Calculated properties

At the HSE06 on r2SCAN geometries level, an O atom (neighbours Ga at 1.82 Å (which has 4 O), In at 2.12 Å (5 O), In at 2.14 Å (3 O); 3.41 Å from the defect) at an O vacancy holding one H (charge 0; as H on metal; the missing O was bonded to 2 In and 1 Ga; nearest metals Ga at 1.8 Å, In at 2.3 Å, Zn at 2.9 Å, In at 3.0 Å and Ga at 3.1 Å) in a-InGaZnO4 (low density, 4.75 g/cc) (remark: a learned potential made the glass; this form is never the stable one in HSE06) shows a net s spin on the atom (in its PAW sphere) of 0.011 electrons and a net p spin on the atom (in its PAW sphere) of 0.052 electrons.